| formula | symmetry | theory | result |
|---|---|---|---|
| Cr2IrPt | Pmm2 | DFT-r2SCAN | Neel temperature 1030 K; mean field temperature 1460 K; Curie Weiss temperature -1520 K; magnon bandwidth 386 meV; fastest magnon speed 120 km/s; slowest magnon speed 82 km/s |
| Sr2Ir3PtGe4 | P-4m2 | DFT-r2SCAN | interband ε2 (0.5 eV) 67; interband ε2 (0.75 eV) 49; interband ε2 (1 eV) 45; interband ε2 (1.25 eV) 41; interband ε2 (1.5 eV) 27; interband ε2 (2 eV) 11 |
| Hf2VS4 | C2/m | DFT-r2SCAN | largest spin moment within a sphere 2.06 μB |
| Sr2MnPt3Sb4 | P-4m2 | DFT-r2SCAN | energy of formation -0.81 eV/atom |